Calculated properties

r²SCAN run on ScZn2Si in P4/mmm, #123 finished: formation energy per atom = -0.40 eV per atom
rVV10 run on Hf3S3Se2Te in P3m1, #156 finished: formation energy per atom = -1.39 eV per atom